* dehydrated amorphous SiO2 with strained, exposed Si sites and 1.4 free OH/nm², C atom (in C4H13N2Si; bonded to 3 H and N; one of 4 alike) of reacted SiH(NMe2)3 (split into C4H13N2Si (on O) and C2H6N (on Si)), coverage 0.69 per nm²: HSE06 ΔSCF on r2SCAN+rVV10 geometries (remark: not checked against measurements; one small patch, and a learned potential made the glass; the surface is metastable, as it has a lower form; other products may be lower) core-level C 1s binding-energy shift (relative to C bonded to 3 H and N in gaseous SiH(NMe2)3) 0.15 eV